DFT results

* CaF2 [Fm-3m, no. 225], S_i diffusion, path: the lowest for long-range travel, charge +2: r2SCAN (remark: not checked against measurements) activation energy for migration 1.21 eV
* VN [P-6m2, no. 187], K diffusing by the vacancy mechanism, substituting for V, as a complex with a vacant V site: PBEsol on r2SCAN geometries (remark: not checked against measurements; a structure wasn't relaxed in its final electronic state; activation energies built on it missed their lab check) migration energy in the (001) plane 3.06 eV, Em (3D), upper bound 3.15 eV, highest transition-state energy among the impurity hops, referenced to the ground-state impurity–vacancy complex 0.46 eV
* NbSi2 [P6222, no. 180], Pt_i diffusion: r2SCAN (remark: not checked against measurements) Em along [100] 1.69 eV, migration barrier in all three dimensions 2.02 eV, solution energy at the highest saddle point, relative to bulk Pt 3.84 eV
* MoP [P-6m2, no. 187], Cr diffusing by the vacancy mechanism, on the Mo sublattice, in a pair with one Mo vacancy: r2SCAN (remark: not checked against measurements; activation energies built on it missed their lab check) migration energy in the (001) plane 3.89 eV, Em (3D), upper bound 5.30 eV, highest transition-state energy among the impurity hops, referenced to the ground-state impurity–vacancy complex 1.87 eV
* c-BN, Au_i diffusion, path: the lowest for long-range travel, charge +1: r2SCAN (remark: not checked against measurements) activation energy for migration 3.82 eV, ΔVm (> 0 if the migration barrier rises under compression) 2.7 Å^3, dE_m/dε for in-plane biaxial strain, (001) plane (ε > 0 in tension, min. over orientations) -140 meV/%, maximum ∂Em/∂ε_biax over orientations, (001) plane, tensile strain positive -65 meV/%, min. dE_m/dε over orientations (uniaxial stress ∥ [110], tensile ε > 0) -291 meV/%, highest change in migration barrier per unit tensile strain over all orientations, uniaxial stress along [110] 225 meV/%
* diffusion of the pair of substitutional C and a vacancy on Si sites along the (011) twin boundary in MnP-type NiSi: PBEsol (remark: not checked against measurements) Em along [100] 1.68 eV, Em along [01-1] 1.38 eV, minimum migration barrier over directions, relative to the bulk value 0.47 eV, migration barrier in the easiest direction minus the bulk's, plus the segregation energy -0.29 eV
* OsAl [Pm-3m, no. 221], Li diffusing by the vacancy mechanism, on the Al sublattice, in a pair with one Al vacancy: PBEsol on r2SCAN geometries (remark: not checked against measurements; a lower, disordered structure isn't counted; a lower path may be missing; activation energies built on it missed their lab check) migration barrier in all three dimensions 3.31 eV, highest transition-state energy among the impurity hops, referenced to the ground-state impurity–vacancy complex 3.31 eV
* Ta2AlC [P63/mmc], Ag migration by the vacancy mechanism, on Al's site, paired with a vacancy of Al: optB86b-vdW on r2SCAN geometries (remark: not checked against measurements; activation energies built on it missed their lab check) migration energy in the (001) plane 0.65 eV, highest transition-state energy among the impurity hops, referenced to the ground-state impurity–vacancy complex 0.60 eV
* IrSi [Pnma, no. 62], Ge diffusing by the vacancy mechanism, substitutional on the Si site, paired with a Si vacancy, b < a < c setting: RPBE on r2SCAN geometries (remark: not checked against measurements; activation energies built on it missed their lab check) Em along [010] 1.25 eV, Em (3D), upper bound 1.85 eV, highest transition-state energy among the impurity hops, referenced to the ground-state impurity–vacancy complex 0.98 eV
* Ta2C [P-3m1, no. 164], Ga diffusing by the vacancy mechanism, on the Ta sublattice, in a pair with one Ta vacancy: PBEsol on r2SCAN geometries (remark: not checked against measurements; activation energies built on it missed their lab check) migration energy in the (001) plane 3.61 eV, Em (3D), upper bound 5.38 eV, highest transition-state energy among the impurity hops, referenced to the ground-state impurity–vacancy complex 3.61 eV
* diffusion of the pair of substitutional Cl and a vacancy on Si sites along the (011) twin boundary in C54 TiSi2, with a the shortest axis and c the longest: PBEsol (remark: not checked against measurements) Em along [100] 2.44 eV, Em along [01-1] 2.02 eV, minimum migration barrier over directions, relative to the bulk value 0.83 eV, migration barrier in the easiest direction minus the bulk's, plus the segregation energy -0.18 eV
* HfSiO4 [I41/amd, no. 141], Al_i diffusion, path: the lowest for long-range travel, charge +1: HSE06 (remark: not checked against measurements) activation energy for migration 1.82 eV
* RuSi [Pm-3m], Li migration by the vacancy mechanism, on Ru's site, paired with a vacancy of Ru: PBEsol on r2SCAN geometries (remark: not checked against measurements; an upper bound; sensitive to the numerical settings; activation energies built on it missed their lab check) migration barrier in all three dimensions 3.82 eV, highest transition-state energy among the impurity hops, referenced to the ground-state impurity–vacancy complex 1.76 eV
* diffusion of the O self-interstitial along the (-101) twin boundary in monoclinic HfO2, q = -2: DD-PBE0 (remark: the same calculation in r2SCAN missed its lab check; no finite-size charge correction) Em along [-10-1] 1.11 eV
* PtAl2 [Fm-3m], Zn migration by the vacancy mechanism, on Al's site, paired with a vacancy of Al: optB86b-vdW on r2SCAN geometries (remark: not checked against measurements; activation energies built on it missed their lab check) migration barrier in all three dimensions 0.90 eV, highest transition-state energy among the impurity hops, referenced to the ground-state impurity–vacancy complex 0.62 eV
* diffusion of the pair of substitutional S and a vacancy on Al sites along the coincidence interface of Al3Sc(111) with Ti(0001), CSL-type match of 1:4 surface cells, in-plane rotation 0°, Ti strain -1.6% and -1.6%: PBEsol (remark: the same calculation in r2SCAN missed its lab check; an idealized interface) Em along [10-1] 1.33 eV, Em along [-12-1] 1.33 eV, minimum migration barrier over directions, relative to the bulk value -0.02 eV, migration barrier in the easiest direction minus the bulk's, plus the segregation energy -0.86 eV
* IrO2 [P42/mnm, no. 136], Ag_i diffusion: HSE06 on r2SCAN geometries (remark: not checked against measurements; a structure wasn't relaxed in its final electronic state; a hybrid on so coarse a k-mesh is unreliable in a metal) Em along [001] 0.03 eV
* TiC [Fm-3m, no. 225], Ir diffusing by the vacancy mechanism, on the Ti sublattice, in a pair with one Ti vacancy: RPBE on r2SCAN geometries (remark: not checked against measurements; activation energies built on it missed their lab check) migration barrier in all three dimensions 6.43 eV, highest transition-state energy among the impurity hops, referenced to the ground-state impurity–vacancy complex 6.38 eV
* Pd2Si [P-62m], W migration by the vacancy mechanism, on Pd's site, paired with a vacancy of Pd: r2SCAN (remark: not checked against measurements; activation energies built on it missed their lab check) Em along [001] 1.54 eV, Em (3D), upper bound 2.06 eV, highest transition-state energy among the impurity hops, referenced to the ground-state impurity–vacancy complex 1.54 eV
* zinc blende ZnS [F-43m, no. 216], Li_i diffusion, path: the lowest for long-range travel, charge +1: HSE06 (remark: not checked against measurements) activation energy for migration 0.59 eV, ΔVm (> 0 if the migration barrier rises under compression) 1.3 Å^3, rate of change of the diffusion barrier with equibiaxial tensile strain in the (001) plane -5 meV/%, min. dE_m/dε over orientations (uniaxial stress ∥ [110], tensile ε > 0) -10 meV/%, highest change in migration barrier per unit tensile strain over all orientations, uniaxial stress along [110] 5 meV/%
* V2AlC [P63/mmc, no. 194], Be diffusing by the vacancy mechanism, on the Al sublattice, in a pair with one Al vacancy: RPBE on r2SCAN geometries (remark: not checked against measurements; activation energies built on it missed their lab check) migration energy in the (001) plane 0.78 eV, highest transition-state energy among the impurity hops, referenced to the ground-state impurity–vacancy complex 0.72 eV
* diffusion of the interstitial F along the coincidence interface of Al3Sc(111) with Ta-terminated WC-type TaN(0001), commensurate 1:4 interface supercell, rotated 0°, TaN strained -1.6%/-1.6%: PBEsol (remark: the same calculation in r2SCAN missed its lab check; an idealized interface) Em along [10-1] 0.49 eV, Em along [-12-1] 0.49 eV, minimum migration barrier over directions, relative to the bulk value -0.01 eV, migration barrier in the easiest direction minus the bulk's, plus the segregation energy -0.24 eV
* Ti2CN [I41/amd], K migration by the vacancy mechanism, an ordered alloy, on Ti's site, paired with a vacancy of Ti: PBEsol on r2SCAN geometries (remark: not checked against measurements; activation energies built on it missed their lab check) migration barrier in all three dimensions 5.19 eV, highest transition-state energy among the impurity hops, referenced to the ground-state impurity–vacancy complex 3.41 eV
* diffusion of the interstitial N along the coincidence interface of tetragonal WSi2(110) with N-terminated TiN(111), commensurate 4:9 interface supercell, rotated 0.2°, TiN strained 1.2%/0.4%: PBEsol (remark: the same calculation in r2SCAN missed its lab check; an idealized interface; some host atoms leave their sites in the lowest form) Em along [-111] 1.69 eV, Em (in-plane, ⊥ [-111]) 1.96 eV, minimum migration barrier over directions, relative to the bulk value 0.84 eV, migration barrier in the easiest direction minus the bulk's, plus the segregation energy -2.50 eV